First-principles data

Within PBEsol+D3(BJ), a freestanding sheet of CdI2-type MgBr2 (4 ML) is found to have a cleavage energy of 0.40 J/m².
Within SevenNet-0+D3(BJ) (machine-learned potential), a sheet of BiTeCl [P63mc] (3 layers) is found to have a cleavage energy of 0.26 J/m².
Within rev-vdW-DF2, a freestanding sheet of 1T-SnS2 (4 ML) is found to have a cleavage energy of 0.30 J/m².
Within rev-vdW-DF2, a freestanding sheet of WAsBr [No. 6] (1-layer slab) is found to have a cleavage energy of 0.66 J/m².
Within rev-vdW-DF2, a freestanding sheet of WMoReS6 [No. 8] (2 ML) is found to have a cleavage energy of 0.42 J/m².
A freestanding sheet of TiSnS4 [No. 10] (1-layer slab) was studied in LDA, where its cleavage energy equals 0.34 J/m².
Within PET-MAD-S 1.6+D3(BJ) (machine-learned potential), a freestanding sheet of HfPtS4 [No. 10] (1-layer slab) is found to have a cleavage energy of 0.39 J/m².
A freestanding sheet of VS2 [No. 164] (3 ML) was studied in PBE+D3(BJ), where its cleavage energy equals 0.64 J/m².
A sheet of In2SeS [Cm] (1 layer) was studied in PBE+D3(BJ), where its cleavage energy equals 0.30 J/m².
Within r2SCAN+D3(BJ), a sheet of PbZrBr6 [P312] (3 layers) is found to have a cleavage energy of 0.16 J/m².
A freestanding sheet of α-As (3 ML) was studied in LDA, where its cleavage energy equals 0.67 J/m².
Within PET-OMat-S+D3(BJ) (machine-learned potential), a freestanding sheet of rhombohedral Bi2Se3 (3 ML) is found to have a cleavage energy of 0.37 J/m².